Computed values

[DFT (PBEsol)] rhombohedral Zr₃GeO₈ [R3̄m] (remark: doubtful): me* = 1.80 m_e
[revPBE] BaBF4I [F-43m]: me* = 0.45 m_e
[DFT (PBE)] orthorhombic Ba₂OBr₂ [Cmmm]: me* = 0.62 m_e
[rev-vdW-DF2] trigonal GeBi₃SbS₇ [P3m1], -2% isotropic strain within the (0001) plane: me* = 0.23 m_e
[DFT (PBEsol)] InAlP2 [P-4m2], -2% uniaxial strain along [001] (remark: doubtful): me* = 0.32 m_e
[PBE+D3(BJ)] cubic Zn₄Te₃S [P4̄3m], -1.6% isotropic strain within the (001) plane (remark: doubtful): me* = 0.11 m_e
[DFT (PBE)] cubic Cs₂MoNaF₆ [Fm3̄m] (remark: doubtful): me* = 7.57 m_e
[revPBE] tetragonal ScGaAlN₃ [I4mm], (001) plane strained biaxially by -3%, remaining dimensions unchanged (remark: doubtful): me* = 0.24 m_e
[DFT (PBE)] hexagonal ZnS [P6₃mc], sheared by +2.25% between the [11̄00] and [0001] axes: me* = 0.17 m_e [observed: unstrained ZnS (hexagonal (C6v)): electron mass = 0.28 m_e (single crystal)]
[r²SCAN+D3(BJ)] trigonal InAl₂Sb₂As [P3m1], at 6 gigapascals: me* = 0.11 m_e
[PBE+D3(BJ)] orthorhombic SrCa₃Zn₂N₄ [Amm2]: me* = 1.28 m_e
[PBE+D3(BJ)] hexagonal WMoS₄ [P6̄m2], -3% isotropic strain within the (0001) plane: me* = 0.45 m_e
[DFT (r2SCAN)] monoclinic SiGe [P2₁/m], -2% isotropic strain within the (001) plane: me* = 0.29 m_e
[BLYP] fluorite TiO₂: me* = 0.80 m_e [observed: TiO2 (anatase, I41/amd): electron mass = 1 m_e (approximate)]
[DFT (LDA)] trigonal Al₂InN₃ [P3̄m1]: me* = 0.41 m_e
[DFT (r2SCAN)] GeO2 [Cc]: me* = 0.49 m_e